At the RPA, on RPBE's structures level, the (20-1) surface of Sc3Ti4ReN8 (Cm) (sites: 2) shows a ΔE_ads of CO at the RPA level of -1.50 eV. At the PBEsol level, a neutral O vacancy in AgNbO3 (R3c) (O-rich) shows a formation energy of 3.7 eV. According to optB86b-vdW, NaLiTe (Pnma) has a ρ_calc of 3.59 g/cm^3 and an energy relative to competing phases of -26 meV/atom. At the r2SCAN level, Zr24N31 (Pm) shows a net magnetization of 0.0 Bohr magnetons per atom.